crystal & system & method & remark & lowest-energy charge state over the entire Si$_{0.75}$Ge$_{0.25}$ bandgap [e] \\
\hline
interstitial O at the interface between SiO$_{2}$ and Si$_{0.75}$Ge$_{0.25}$(110) strained to the Si lattice & 0.6 Å into the Si0.75Ge0.25 from interface 1, bonded to 2 Si at charge 0 & HSE & one site in one model; shallow levels aren't counted & 0.00 \\
B on Si's site near the interface of pseudomorphic Si0.75Ge0.25 on Si(001) & depth in Si = 7.5 Å, relative to interface 1 & TASK & one site in one model; shallow levels aren't counted & -1 \\